Simulation summary

ZnMoO4, B substituting for Zn in a sheet, 1 in 6 by r2SCAN (remark: doubtful) -> ionization potential (IP) 5.26 eV
Al5 As3 Sb2 (Imm2, #44), (100) surface, 8.3 Å thick film by PBEsol+D3 -> ionization potential (IP) 5.19 eV
hafnium titanium tin sulfide Hf2Ti2SnS10, isolated sheet by r2SCAN -> ionization potential (IP) 6.65 eV
As2 Cs2 In2 S1, (110)-oriented film, slab thickness of about 12 Å, indexed in the ordered cell, Cs atoms nearest the surface replaced with Rb by LDA -> ionization potential (IP) 3.47 eV